Simulation summary

| Compound | Space group | Method | Remark | Pugh's ductility index (B/G) | vl [km s⁻¹] | Transverse sound velocity [km s⁻¹] | Debye velocity [km s⁻¹] | Debye characteristic temperature [K] | Minimum lattice thermal conductivity κ_min [W/(m·K)] |
|---|---|---|---|---|---|---|---|---|---|
| TiNi₆Al₅ | Immm | r2SCAN | metallic, and in good metals electrons carry most of the heat | 2.21 | 6.78 | 3.60 | 4.03 | 523 | 1.5 |